DFT results

Within harmonic transition-state theory on optB88-vdW//rev-vdW-DF2, the reaction HCl* → Cl* + H* on Al/Ni-terminated NiAl(110) precovered with 8.5 Cl per nm² (0.94 nm² cell) (remark: the same calculation in rev-vdW-DF2 missed its lab check on clean surfaces' barriers; the barrier may be too high, as the path starts above the reactants' lowest state) is found to have a log10 kf(200 °C) in s⁻¹ of 0.1, a log10 kf(300 °C) in s⁻¹ of 2.0, a log10 kf(400 °C) in s⁻¹ of 3.3, a log10 of the reverse rate constant in s⁻¹ at 300 °C, per site at unit coverages of 5.9 and a log10 of the reactive sticking coefficient at 300 °C, neglecting site blocking by the layer of -10.4.

Within transition-state theory on rev-vdW-DF2//r²SCAN+rVV10, Mo(CO)6 adsorbed on a full inhibitor layer of 1-octanethiol (bound by OctSH + OH* → C8H17S* + H2O; 4.5 per nm²), less one molecule per cell, on a-Al2O3 with an OH site density of 7.2 sites/nm² (1.11 nm² cell, gas at 10 Pa) (remark: not checked against measurements; one patch of a glass that a learned potential made; the slab has a lower form; with estimated vibrations) is found to have a log10(equilibrium coverage) of the molecularly adsorbed species at 250 °C, as a fraction of sites and with reactions neglected of -9.6.